Simulation summary

With r2SCAN+rVV10, we obtain for the reaction HBr(g) → Br(surface) + 1/2 H2(g) on reconstructed clean C54-TiSi$_{2}$(001) after adsorption of 0.6 Br per nm² (1.57 nm² cell) (remark: not checked against measurements; a rebuilt layer, which a real surface needn't reach) a mean reaction energy (from zero up to this coverage) of -2.04 eV.
Calculations on the reaction NH2(surface) + HCl(g) → Cl(surface) + NH3(g) on GaN(0001), with NH2 on three in four of the top Ga atoms and NH3 on the rest, after replacing 1.0 NH2 per nm² by Cl (1.05 nm² cell) with rev-vdW-DF2//r2SCAN+rVV10 (remark: not checked against measurements; the polar slab has an unscreened field) yield a mean reaction energy (from zero up to this coverage) of -1.29 eV.
Calculations on the reaction O(g) → O(surface) on Ge(111), with one H on each top Ge atom, after adsorbing 0.8 O per nm² (1.25 nm² cell) with RPBE//r2SCAN+rVV10 (remark: r2SCAN+rVV10 missed its lab check on metals) yield a mean reaction energy (from zero up to this coverage) of -5.16 eV.
Calculations on the reaction Br(surface) + 1/2 F2(g) → F(surface) + 1/2 Br2(g) on Si(100)-(2×1), with one Br on each dimer atom, after replacing 0.8 Br per nm² by F (1.18 nm² cell) with r2SCAN+rVV10 (remark: this method missed its lab check on metals) yield a mean reaction energy (from zero up to this coverage) of -2.46 eV.
Calculations on the reaction Cl(g) → Cl(surface) on initially clean Au(111) after adsorption of 3.4 Cl atoms per nm² (0.87 nm² cell) with RPBE//r2SCAN+rVV10 (remark: r2SCAN+rVV10 missed its lab check) yield a mean reaction energy (from zero up to this coverage) of -1.82 eV.